[r2SCAN] Co₂Se₃ (dicobalt triselenide) (No. 148) (remark: doubtful: it includes the strain energy of another functional's geometry): formation energy = -0.31 eV/atom
[PBEsol] CuCo₅ (No. 65): formation energy = 0.08 eV/atom
[LDA] RhCuIn₃ (No. 107) (remark: doubtful: it includes the strain energy of another functional's geometry): formation energy = -0.04 eV/atom
[AM05] Pb₄SnS₃Se₂ (No. 139) (remark: doubtful: it includes the strain energy of another functional's geometry): formation energy = -0.58 eV/atom
[PBEsol] YMn2O6 (P-31m): formation energy = -2.25 eV/atom
[HSE06] LuZr₄TiGe₄ (No. 83): formation energy = -0.83 eV/atom
[r2SCAN] SbInO₃ (No. 62): formation energy = -1.56 eV/atom
[MS2] Hg₃ZnS₂Se₂ (No. 35): formation energy = -0.27 eV/atom
[HSE06] V₂RhNi (No. 123): formation energy = -0.24 eV/atom
[PBEsol] SrCaIr₂Al₆ (No. 38): formation energy = -0.48 eV/atom
[PBEsol] AgSi₂As₃ (No. 9): formation energy = 0.03 eV/atom
[PET-MAD-S 1.6 (machine-learned potential)] Tl₃GaAlSb₅ (No. 44): formation energy = -0.04 eV/atom